{"formula": "triclinic cesium indium bromide (CsInBr3)", "sg": "P-1", "case": "(0 1 0) surface plane, 15.0 Å thin film", "xc": "HSE06", "E_vac − E_CBM [eV]": 2.66}
{"formula": "ScSeS", "sg": "C2/m", "case": "(110) surface, 14.5 Å film", "xc": "LDA", "E_vac − E_CBM [eV]": 3.70}
{"formula": "Sr5S4Se", "sg": "C2/m", "case": "(100) surface, 12.3 Å film", "xc": "LDA", "E_vac − E_CBM [eV]": 2.10}
{"formula": "cotunnite (PbCl2)", "sg": "Pnma", "case": "(1 1 0) surface plane, 3.6 Å thin film", "xc": "LDA", "E_vac − E_CBM [eV]": 3.66}